When AgSn3 (Pmmm) is calculated with r2SCAN meta-GGA, the volume is 24.8 Å3/atom.